DFT results

PtCu5 in P2/m | DFT (LDA) | density of states within about 0.4 eV of the Fermi level: 0.314 states/eV per atom